Simulation summary

Q: What does rev-vdW-DF2 give for CH3C(CH3)O adsorbed on Ru(0001)?
A: The nearest surface Ru distance from adsorbate C is 2.15 angstrom, the nearest surface Ru distance from adsorbate O is 2.17 angstrom, the d(C–C) in the adsorbate is 1.52 angstrom and the d(C–O) in the adsorbate is 1.42 angstrom.